Computed values

compound; theory; remark; rate per path of hopping in the second easiest direction (25 °C) [s⁻¹]; rate per path of hopping in the second easiest direction (100 °C) [s⁻¹]; rate per path of hopping in the second easiest direction (250 °C) [s⁻¹]; rate per path of hopping in the second easiest direction (400 °C) [s⁻¹]
single Ta atom adsorbed on clean NiAl(110); transition-state theory on rev-vdW-DF2 with r²SCAN+rVV10's prefactor; the same calculation in r2SCAN+rVV10 missed its lab check on barriers; 1.1e-05; 0.039; 420; 72000